## tetragonal RbK2AuO [P4/mmm, No. 123]
LAK results
highest phonon frequency at q = 0 for the cell used in the calculation: 249.8 1/cm

## GeTiO$_3$ [R-3, no. 148]
GGA-PBE results
highest phonon frequency at q = 0 for the cell used in the calculation: 665.0 1/cm

## ordered Mg$_{0.4}$Cd$_{0.4}$Hg$_{0.2}$Te$_{0.4}$Se$_{0.6}$ [P1, no. 1]
GGA-PBEsol results
highest phonon frequency at q = 0 for the cell used in the calculation: 281.3 1/cm
ΔE$_{mix}$ vs. C2 Mg$_2$Cd$_2$HgTe$_5$ and C2 Mg$_2$Cd$_2$HgSe$_5$: 17.85 meV atom⁻¹

## ordered In$_{0.5}$Al$_{0.5}$As$_{0.25}$Sb$_{0.75}$ [Pm, no. 6]
r²SCAN results
highest phonon frequency at q = 0 for the cell used in the calculation: 312.0 1/cm

## Sn3PbSe4 [Pm-3m]
MACE-MPA-0 (machine-learned potential) results
highest phonon frequency at q = 0 for the cell used in the calculation: 96.19 1/cm
ΔE$_{mix}$ vs. Fm-3m PbSe and Fm-3m SnSe: 4.347 meV atom⁻¹

## Si$_3$Ge$_2$C$_3$ [Cmm2, no. 35]
GGA-PBE results
highest phonon frequency at q = 0 for the cell used in the calculation: 666.1 1/cm
ΔE$_{mix}$ vs. P-43m Si$_5$C$_3$ and P-43m Ge$_5$C$_3$: 24.44 meV atom⁻¹

## Li$_4$MgBi$_3$ [I4/mmm, no. 139]
GGA-PBE results
highest phonon frequency at q = 0 for the cell used in the calculation: 262.6 1/cm

## MoSeTe, sheet
Stillinger-Weber (force field) results
highest phonon frequency at q = 0 for the cell used in the calculation: 378.9 1/cm

## ordered In$_{1.5}$Ga$_{0.5}$C$_3$N$_6$ [R3, no. 146]
GGA-PBEsol results
highest phonon frequency at q = 0 for the cell used in the calculation: 2225 1/cm
ΔE$_{mix}$ vs. R-3c Ga$_2$C$_3$N$_6$ and R-3c In$_2$C$_3$N$_6$: 7.436 meV atom⁻¹

## CdTiO$_3$ [R3c, no. 161]
GGA-PBEsol results
highest phonon frequency at q = 0 for the cell used in the calculation: 772.5 1/cm

## spinel CdAl$_2$O$_4$
GGA-PBE results
highest phonon frequency at q = 0 for the cell used in the calculation: 747.3 1/cm

## AgBF$_4$ [Cmcm, no. 63]
PET-MAD-S 1.6+D3(BJ) (machine-learned potential) results
highest phonon frequency at q = 0 for the cell used in the calculation: 1052 1/cm

## CsKAgInCl$_6$ [F-43m, no. 216]
PET-OMAD-S (machine-learned potential) results
highest phonon frequency at q = 0 for the cell used in the calculation: 280.3 1/cm

## ordered AlP$_{0.75}$Sb$_{0.25}$ [Cm, no. 8]
GFN1-xTB (tight binding) results
highest phonon frequency at q = 0 for the cell used in the calculation: 421.3 1/cm

## ordered Al$_{0.75}$Ga$_{0.25}$As$_{0.75}$Sb$_{0.25}$ [Pm, no. 6]
GFN1-xTB (tight binding) results
highest phonon frequency at q = 0 for the cell used in the calculation: 368.2 1/cm
ΔE$_{mix}$ vs. Pmm2 Al$_4$As$_3$Sb and Pmm2 Ga$_4$As$_3$Sb: -20.27 meV atom⁻¹

## Y$_2$Lu$_2$S$_3$O$_3$ [C2, no. 5]
MACE-MPA-0 (machine-learned potential) results
highest phonon frequency at q = 0 for the cell used in the calculation: 556.4 1/cm

## zinc-blende InN
MACE-MPA-0 (machine-learned potential) results
highest phonon frequency at q = 0 for the cell used in the calculation: 545.5 1/cm

## ordered Si$_{0.125}$Ge$_{0.875}$ [P-43m, no. 215]
MACE-MPA-0 (machine-learned potential) results
highest phonon frequency at q = 0 for the cell used in the calculation: 340.5 1/cm
mixing energy relative to Ge and Si in the Fd-3m structure: 3.935 meV atom⁻¹

## ZrGe2Si3O12 [P1]
r²SCAN results
highest phonon frequency at q = 0 for the cell used in the calculation: 1124 1/cm

## HfGeSi$_4$N$_8$ [Pm, no. 6]
PET-OMat-S (machine-learned potential) results
highest phonon frequency at q = 0 for the cell used in the calculation: 1047 1/cm

## ordered Si$_{0.5}$Sn$_{0.25}$Ge$_{0.25}$ [P-4m2, no. 115]
GGA-PBEsol results
highest phonon frequency at q = 0 for the cell used in the calculation: 375.0 1/cm
ΔE$_{mix}$ vs. F-43m SiSn and F-43m SiGe: 34.20 meV atom⁻¹

## ordered In$_{0.5}$Al$_{0.5}$Sb [P-4m2, no. 115]
r²SCAN results
highest phonon frequency at q = 0 for the cell used in the calculation: 312.7 1/cm

## CdO [F-43m]
MACE-MPA-0+D3(BJ) (machine-learned potential) results
highest phonon frequency at q = 0 for the cell used in the calculation: 458.1 1/cm

## Ge$_2$BiSbTe$_5$ [Cm, no. 8]
PET-OMat-S (machine-learned potential) results
highest phonon frequency at q = 0 for the cell used in the calculation: 166.1 1/cm

## NbMoTaVS$_8$ [Pmmm, no. 47]
SevenNet-l3i5 (machine-learned potential) results
highest phonon frequency at q = 0 for the cell used in the calculation: 417.0 1/cm

## diamond cubic Si
PW91 results
highest phonon frequency at q = 0 for the cell used in the calculation: 503.5 1/cm

## Rb$_2$SnBr$_3$Cl$_3$ [Fmm2, no. 42]
GGA-PBE results
highest phonon frequency at q = 0 for the cell used in the calculation: 276.1 1/cm

## chalcopyrite ZnGeAs2 [I-42d]
r²SCAN results
highest phonon frequency at q = 0 for the cell used in the calculation: 275.0 1/cm

## Na$_2$InAgH$_4$O$_4$ [I-42m, no. 121]
MACE-MPA-0 (machine-learned potential) results
remark: doubtful: it relaxed to a cell whose proportions differ from the given one's by over 8%
highest phonon frequency at q = 0 for the cell used in the calculation: 3575 1/cm
ΔE$_{mix}$ vs. C2 NaInH$_2$O$_2$ and C2 NaAgH$_2$O$_2$: 5.022 meV atom⁻¹

## Si7Ge [P-43m]
PET-MAD-S 1.6 (machine-learned potential) results
highest phonon frequency at q = 0 for the cell used in the calculation: 499.0 1/cm
mixing energy relative to Ge and Si in the Fd-3m structure: 0.622 meV atom⁻¹

## TeSe [P2, no. 3]
PET-OMat-S+D3(BJ) (machine-learned potential) results
highest phonon frequency at q = 0 for the cell used in the calculation: 182.6 1/cm
mixing energy relative to Te and Se in the P3121 structure: 3.486 meV atom⁻¹

## cubic BaTiO$_3$
GGA-PBEsol results
highest phonon frequency at q = 0 for the cell used in the calculation: 748.6 1/cm